DFT results

AlNi3 (space group Pm-3m, No. 221), L1₂, sheared along [1-10] on (111), normal and other shear stresses relaxed by PBEsol => Ni-Al bond length (most elongated bond of this type) under a shear strain of 16.2% 2.682 angstrom, Ni-Al bond length (most elongated bond of this type) under a shear strain of 17.5% 2.701 angstrom, Ni-Al bond length (most elongated bond of this type) under a shear strain of 19.2% 2.727 angstrom, Ni-Al bond length (most elongated bond of this type) under a shear strain of 21% 2.754 angstrom